Computed values

compound & symmetry & theory & bulk modulus [GPa] \\
\hline
CoHgC4N4Se3S & P1 & PBEsol & 7 \\